Calculated properties

Calculations on the reaction O-H* + Ru(EtCp)2 → O-Ru(EtCp)* + EtCpH (Ru(EtCp)2 = bis(ethylcyclopentadienyl)ruthenium) at a full inhibitor layer of butanoic acid (bound by nPrCOOH + OH* → C4H7O2* + H2O; 0.7 per nm²) on methylated amorphous SiO2 (a model of SiOCH), with 2.8 Si-CH3 and 1.4 OH per nm² (1.45 nm² cell, gas at 10 Pa) with transition-state theory on optB88-vdW//r²SCAN+rVV10 (remark: not checked against measurements; one patch of a glass that a learned potential made; the slab may have a lower form; with estimated vibrations) yield a log10 of the net rate per site in s⁻¹, ignoring competing reactions (150 °C) of -21.1, a log10 of the net rate per site in s⁻¹, ignoring competing reactions (250 °C) of -16.2 and a log10 of the net rate per site in s⁻¹, ignoring competing reactions (350 °C) of -13.0.

Calculations on the reaction MoCl5 → MoCl4* + Cl* at a full inhibitor layer of dichlorodimethylsilane (bound by SiMe2Cl2 + H* → SiC2H6Cl* + HCl; 3.6 per nm²) on amorphous Al2O3 with 7.2 OH per nm² (1.11 nm² cell, gas at 10 Pa) with transition-state theory on HSE06-D3(BJ)//r²SCAN+rVV10 (remark: not checked against measurements; a surface atom is drawn up, over an unknown barrier; an inhibitor lifts off the surface, over an unknown barrier; from a constrained structure, not a true saddle; includes a rearrangement of the surface; one patch of a glass that a learned potential made; other bonds change too; the final products' energy is unknown; the slab has a lower form; the top may be a constrained point on the way into the layer; with estimated vibrations) yield a log10 of the net rate per site in s⁻¹, ignoring competing reactions (250 °C) of -33.6, a log10 of the net rate per site in s⁻¹, ignoring competing reactions (400 °C) of -26.7 and a log10 of the net rate per site in s⁻¹, ignoring competing reactions (550 °C) of -22.2.

Calculations on the reaction N-H* + Hf(MeCp)2Me(OMe) → N-Hf(MeCp)2(OMe)* + CH4 (Hf(MeCp)2Me(OMe) = methoxo(methyl)bis(methylcyclopentadienyl)hafnium) at a full inhibitor layer of acetic acid (bound by AcOH + NH2* → C2H3O2* + NH3; 4.3 per nm²), less one molecule per cell, on amorphous Si3N4 with 4.3 NH2 and 4.3 NH per nm² (1.16 nm² cell, gas at 10 Pa) with transition-state theory on rev-vdW-DF2//r²SCAN+rVV10 (remark: not checked against measurements; a spectator ligand has slipped on or left its metal; its edge-sharing tetrahedra may be unusually reactive; one patch of a glass that a learned potential made; the slab has a lower form; with estimated vibrations) yield a log10 of the net rate per site in s⁻¹, ignoring competing reactions (150 °C) of -19.7, a log10 of the net rate per site in s⁻¹, ignoring competing reactions (250 °C) of -16.8 and a log10 of the net rate per site in s⁻¹, ignoring competing reactions (350 °C) of -14.9.

Calculations on the reaction O-H* + Hf(NEtMe)4 → O-Hf(NEtMe)3* + HNEtMe (Hf(NEtMe)4 = tetrakis(ethylmethylamido)hafnium) at a full inhibitor layer of bis(dimethylamino)dimethylsilane (bound by SiMe2(NMe2)2 + H* → SiC4H12N* + C2H7N; 1.7 per nm²) on amorphous HfO2 with 6.7 OH per nm² (1.19 nm² cell, gas at 10 Pa) with transition-state theory on r²SCAN+rVV10 (remark: not checked against measurements; a surface atom is drawn up, over an unknown barrier; an unconfirmed saddle; one patch of a glass that a learned potential made; with estimated vibrations) yield a log10 of the net rate per site in s⁻¹, ignoring competing reactions (150 °C) of -15.2, a log10 of the net rate per site in s⁻¹, ignoring competing reactions (250 °C) of -13.4 and a log10 of the net rate per site in s⁻¹, ignoring competing reactions (350 °C) of -12.1.

With transition-state theory on optB88-vdW//r²SCAN+rVV10, we obtain for the reaction [C2H3O2]* + HfCp(OMe)3 → OMe* + [C2H3O2]Hf(C5H5)(OMe)2* (HfCp(OMe)3 = (cyclopentadienyl)trimethoxohafnium) at a full inhibitor layer of acetic acid (bound by AcOH → C2H3O2* + ½ H2; 7.6 per nm²), less one molecule per cell, on bare Ru(0001) (1.57 nm² cell, gas at 10 Pa) (remark: not checked against measurements; from a constrained structure, not a true saddle; the product can fall back, so it assumes a further step that takes 1 s; with estimated vibrations) a log10 of the net rate per site in s⁻¹, ignoring competing reactions (150 °C) of -16.4, a log10 of the net rate per site in s⁻¹, ignoring competing reactions (250 °C) of -17.1 and a log10 of the net rate per site in s⁻¹, ignoring competing reactions (350 °C) of -17.4.

With transition-state theory on rev-vdW-DF2//r²SCAN+rVV10, we obtain for the reaction Mo(NtBu)2(NMe2)2 → Mo(NtBu)(NMe2)2* + NtBu* (Mo(NtBu)2(NMe2)2 = bis(tert-butylimido)bis(dimethylamido)molybdenum) at a full inhibitor layer of butylphosphonic acid (bound by BuPO3H2 → PC4H10O3* + ½ H2; 5.4 per nm²), less one molecule per cell, on bare tungsten(110) (lateral cell area 1.48 nm², under 10 Pa of gas) (remark: not checked against measurements; a surface atom is drawn up, over an unknown barrier; from a constrained structure, not a true saddle; the final products' energy is unknown; the reference layer relaxed to a lower form; the top may be a constrained point on the way into the layer; with estimated vibrations) a log10 of the net rate per site in s⁻¹, ignoring competing reactions (150 °C) of -110.4, a log10 of the net rate per site in s⁻¹, ignoring competing reactions (250 °C) of -90.6 and a log10 of the net rate per site in s⁻¹, ignoring competing reactions (350 °C) of -77.1.

Calculations on the reaction Ru(PhEt)(Et-chd) → Ru(PhEt)* + Et-chd* (Ru(PhEt)(Et-chd) = (1-ethyl-1,4-cyclohexadiene)(ethylbenzene)ruthenium) at a full inhibitor layer of trimethoxy(propyl)silane (bound by Si(nPr)(OMe)3 → SiC5H13O2* + CH3O*; 1.7 per nm²) on bare TiN(100) (1.78 nm² cell, gas at 10 Pa) with transition-state theory on rev-vdW-DF2//r²SCAN+rVV10 (remark: not checked against measurements; from a constrained structure, not a true saddle; its electronic state is in doubt; the final products' energy is unknown; with estimated vibrations) yield a log10 of the net rate per site in s⁻¹, ignoring competing reactions (150 °C) of -50.1, a log10 of the net rate per site in s⁻¹, ignoring competing reactions (250 °C) of -40.8 and a log10 of the net rate per site in s⁻¹, ignoring competing reactions (350 °C) of -34.4.